Co4InGe6 in No. 121
functional: r2SCAN
wavelength (dip in reflectance): 730 nm
reflectance (dip in reflectance): 44 %

YRhSn in No. 62
functional: r2SCAN
wavelength (dip in reflectance): 720 nm
reflectance (dip in reflectance): 43 %

ScMg2In in No. 38
functional: r2SCAN
wavelength (dip in reflectance): 400 nm
reflectance (dip in reflectance): 51 %

La6Ru2PtCl3 in No. 12
functional: r2SCAN+rVV10
wavelength (dip in reflectance): 470 nm
reflectance (dip in reflectance): 35 %

ZrCuGeAs in No. 129
functional: r2SCAN
wavelength (dip in reflectance): 450 nm
reflectance (dip in reflectance): 46 %

BaAg3Ga in Fmm2
functional: r2SCAN
wavelength (dip in reflectance): 560 nm
reflectance (dip in reflectance): 61 %

La6ZnAl5 in No. 65
functional: r2SCAN
wavelength (dip in reflectance): 600 nm
reflectance (dip in reflectance): 55 %

LaIrB in No. 64
functional: r2SCAN
wavelength (dip in reflectance): 570 nm
reflectance (dip in reflectance): 41 %

TiAu4Al in No. 65
functional: r2SCAN
wavelength (dip in reflectance): 480 nm
reflectance (dip in reflectance): 46 %

La2Pd5Ga4 in No. 69
functional: r2SCAN
wavelength (dip in reflectance): 400 nm
reflectance (dip in reflectance): 38 %

Pt9AgGa2 in No. 123
functional: r2SCAN
wavelength (dip in reflectance): 700 nm
reflectance (dip in reflectance): 62 %

Ca2PdAl12 in No. 125
functional: r2SCAN
wavelength (dip in reflectance): 670 nm
reflectance (dip in reflectance): 58 %